- F-adsorbed Nb(110) (θ = 6.5 F/nm², initially adsorbate-free surface), 0.92 nm² surface cell: r2SCAN+rVV10 (remark: from a provisional projection) mean ICOHP of the intact Nb–Nb back bonds before modification, for surface Nb bonded to 1 F of the added atoms -2.13 eV, avg. ICOHP (Nb–Nb back bonds, intact), after modification, surface Nb bound to 1 added F -2.03 eV